monoclinic PtNb2S4Se2 [No. 12], +2.4% (010) biaxial strain, out-of-plane dimension fixed
functional: rVV10
electronic density of states near the Fermi level (within about 0.2 eV): 0.191 states/eV per atom
E_strained − E_unstrained: 8.292 meV atom⁻¹
avg. in-plane stress (+ = tension): 2.463 GPa

tetragonal CrRh6Pt [No. 123]
functional: PBEsol+SOC
electronic density of states near the Fermi level (within about 0.2 eV): 1.137 states/eV per atom
largest atomic spin magnetic moment: 1.217 μ_B
largest absolute orbital contribution to an atom's magnetic moment: 0.016 μ_B

Mo2IrAg2Pt3 [Pmm2], -1% uniaxial strain along [001]
functional: r2SCAN+rVV10+SOC
electronic density of states near the Fermi level (within about 0.2 eV): 0.866 states/eV per atom

tetragonal Pt6ZnSb [No. 123], ε_biax = -2.4% in the (001) plane
functional: r2SCAN
electronic density of states near the Fermi level (within about 0.2 eV): 0.498 states/eV per atom
E_strained − E_unstrained: 16.50 meV atom⁻¹
avg. in-plane stress (+ = tension): -7.526 GPa